CaLaNiFeO6 in Pc, No. 7 by r2SCAN => energy of the lowest non-ferromagnetic order relative to the ferromagnetic state 13 meV per magnetic atom